First-principles data

TiNi6Ge (P4/mmm) / rMS-RPBEl / DOS near E_F (about ±0.2 eV) 0.498 states/eV per atom
Ba₂AlTaO₆ (Fm-3m, cubic) / BLYP / effective mass of electrons 0.87 m₀